First-principles data

Formula & System & Method & Remark & Result \\
\hline
near-interface Si dangling-bond defect (two Ge neighbors, one O neighbor) in HfO$_2$/SiO$_2$/strained Si$_{0.75}$Ge$_{0.25}$(001) (lattice-matched in plane to Si) & 0.4 Å into the Si0.75Ge0.25 from interface 4, the lower (001) face of Si0.75Ge0.25 against SiO2, total charge 0, reaction: among the atoms of Si-Cl + H2O, a step that breaks Si-Cl and forms Si-O, Hf-Cl and Cl-H & DFT (r2SCAN) & one path at one site in one model; a more direct path may be much lower; not checked against measurements & energy of the transition state with respect to a lone neutral passivated site and a free H$_2$O molecule 0.54 eV \\
Si$_4$O$_5$N$_2$ on Si(001) & Si dangling bond (backed by three Si, a model of the Pb1 centre) near the interface, 1.0 Å into the Si from interface 2, total charge 0, reaction: among the atoms of Si-F + H2O, a step that breaks Si-F and Si-O and forms Si-O and Si-F & HISS & one path at one site in one model; a more direct path may be much lower; not checked against measurements & energy of the transition state with respect to a lone neutral passivated site and a free H$_2$O molecule 2.35 eV \\
a Si dangling bond (backed by three O) near the interface of SiO2 on the polar faces of 4H-SiC & 4.6 Å into the amorphous SiO2 from interface 1, the Si face, (0001), of 4H-SiC against SiO2, total charge 0, reaction: Si-Cl + H2O → Si-OH + HCl & r2SCAN+rVV10 & one path at one site in one model; an end point may not be fully relaxed; a higher saddle may be missing; not checked against measurements & energy of the transition state with respect to a lone neutral passivated site and a free H$_2$O molecule 0.85 eV \\
silicon dangling bond back-bonded to three oxygen atoms near the interface of SiO$_2$ with Si$_{0.75}$Ge$_{0.25}$(001) coherently strained to Si & 3.6 Å into the amorphous SiO2 from interface 2, total charge 0, reaction: Si-Cl + H2O → Si-OH + HCl & RPBE & one path at one site in one model; not checked against measurements & energy of the transition state with respect to a lone neutral passivated site and a free H$_2$O molecule 1.58 eV; final-state energy minus the summed energies of the separate neutral passivated site and gas-phase H$_2$O molecule 0.33 eV \\
Si_2O≡Si dangling bond near the interface in Si(001)/SiO$_2$/HfO$_2$ & 0.5 Å into the Si from interface 4, the lower (001) face of Si against SiO2, total charge 0, reaction: Si-H + H2O → Si-OH + H2 & hybrid DFT (HSE06) & one path at one site in one model; not checked against measurements & energy of the transition state with respect to a lone neutral passivated site and a free H$_2$O molecule 1.25 eV \\